{"compound": "F-terminated bixbyite In2O3(111) (3.4 F nm⁻²)", "system": "ligand transfer F* + Al(C2H5)3 → C2H5* + AlF(C2H5)2, which hands C2H5 to a top In atom (originally bonded to 3 O and 3 F), 1.78 nm² slab cell", "method": "r2SCAN+rVV10", "length of the new C-In bond in the product [Å]": 2.20}